DFT results

With DFT (r2SCAN), we obtain for an O atom (bonded to 1 In, 2 Ga and 1 Zn; 3.18 Å from the defect) at an O vacancy (charge 0; the missing O was bonded to 1 In and 3 Zn; nearest metals Zn at 1.7 Å, Zn at 1.9 Å, In at 2.0 Å, Zn at 2.5 Å and Ga at 3.5 Å) in a-InGaZnO4 (remark: not checked against measurements; a learned potential made the glass; it may ionize in a larger cell; with the core hole its sign may differ) an initial-state chemical shift of the O 1s binding energy from its mean in the defect-free film of 0.37 eV and an initial-state O 1s core-level shift (CLS) from the same atom's binding energy in the pristine structure of 0.06 eV.